Calculated properties

1. VTaBi2O8 (P2/c), periodic 2/2 multilayer: r2SCAN meta-GGA (remark: doubtful) conduction-band effective mass 1.92 m_e
2. rock-salt PbSe (Fm-3m): WC longitudinal sound velocity v_l (polycrystalline) 3.439 km s⁻¹, speed of sound (shear waves, polycrystal) 1.926 km s⁻¹, θ_D from the mean sound velocity 208.0 K [lab value: longitudinal speed of sound = 3220 m/s, or 3.22 km/s (NaCl type), transverse speed of sound = 1760 m/s (NaCl type), Debye temperature = 138 K (cubic, single crystal)]
3. HfFeIr2Co2Al2 (P-4m2): MACE-MPA-0 (machine-learned potential) elastic constant C44 114.8 GPa, Γ-point frequency of the computational cell's topmost phonon branch 339.6 1/cm, ν (Hill average) 0.345, longitudinal sound velocity v_l (polycrystalline) 5.080 km s⁻¹, speed of sound (shear waves, polycrystal) 2.469 km s⁻¹, θ_D from the mean sound velocity 343.8 K
4. Au2MnRhS4 (P2/c), 2 + 2 superlattice: MACE-MPA-0 (machine-learned potential) compression modulus 62 GPa
5. alpha-copper indium selenide: PET-OMat-S (machine-learned potential) ΔH_f -0.4 eV/atom [lab value: formation enthalpy = -200 kJ/mol]
6. La2SrBaN2O2 (R3m), periodic 1/1 multilayer: MACE-MPA-0+D3(BJ) (machine-learned potential) compression modulus 96 GPa
7. ZnCrHf2 (P4/mmm): DFT (PBEsol) ΔH_f -0.1 eV/atom
8. Sn (P6/mmm): WC density of states within about 0.4 eV of the Fermi energy 0.495 states/eV per atom
9. Sr2FeRuO6 (Fm-3m): r2SCAN meta-GGA mean atomic volume 12 Å^3/atom
10. AuTi2 (I4/mmm): DFT-LDA computed band-gap energy 0.0 eV
11. hcp lutecium: optB88-vdW density of states within about 0.4 eV of the Fermi energy 1.539 states/eV per atom
12. Co2AlSi2 (P-3m1): RPA@r2SCAN ΔH_f -0.4 eV/atom
13. ScCo2Ga2 (I4/mmm): PET-OMat-S (machine-learned potential) ΔH_f -0.3 eV/atom
14. In2LiAsS2 (I-4m2): TPSSh strong-absorption onset (α = 10 μm⁻¹) 2.699 eV, reflectance at 589 nm 22.80 %, refractive index at 589 nm 2.810, extinction coefficient κ (λ = 589 nm) 0.208, refractive index at 193 nm 2.121, extinction coefficient κ (λ = 193 nm) 2.299
15. Ni2AsSe2, 2D sheet, bilayer, 180° twist, Se on top of Se: r2SCAN+D3(BJ) a-axis lattice constant 3.563 Å, ⟨d_NN⟩ 2.372 Å, out-of-plane distance between the outermost atoms 13.10 Å, spacing d between monolayer centers in the bilayer 8.255 Å
16. Sc2TaNbN4 (R3m), 1 + 1 superlattice: vdW-DF3-opt1 computed band-gap energy 0.0 eV
17. AgBaS2 (Cmcm): r2SCAN+rVV10 density of states within about 0.4 eV of the Fermi energy 0.371 states/eV per atom
18. TaCo4Cu (F-43m): v2-sregTM (remark: doubtful) reflectance at 589 nm 57.13 %, refractive index at 589 nm 3.191, extinction coefficient κ (λ = 589 nm) 3.495, refractive index at 193 nm 0.892, extinction coefficient κ (λ = 193 nm) 2.353
19. Rh2MnYLa (Pmmm), periodic 1/1 multilayer: MS2 density of states within about 0.4 eV of the Fermi energy 0.747 states/eV per atom, spin polarization around the Fermi energy -17.11 %, maximum spin magnetic moment on a single atom 3.911 μB
20. boron monoselenide, 2D sheet, parallel-stacked bilayer, Se on top of Se: r2SCAN+D3(BJ) ionization potential 5.7 eV
21. Zn3Ir3Co2 (Pmmn), 2 + 2 superlattice: DFT (PBEsol) (remark: doubtful) density of states within about 0.4 eV of the Fermi energy 0.968 states/eV per atom, spin polarization around the Fermi energy 11.77 %, maximum spin magnetic moment on a single atom 1.123 μB
22. Ga2TiCd (P4/mmm): DFT-LDA mean atomic volume 16 Å^3/atom
23. In2H2SeS (P1), 1 + 1 superlattice: HSE06+D3 theoretical density 3.970 g/cm^3, ⟨d_NN⟩ 1.969 Å, a-axis lattice constant 3.953 Å, cell parameter along the b axis 3.953 Å, lattice constant c 10.60 Å, average distance from Se to its 3 nearest neighbors 2.622 Å
24. Ru2TiTa (Pccm), periodic 2/2 multilayer: r2SCAN meta-GGA computed band-gap energy 0.0 eV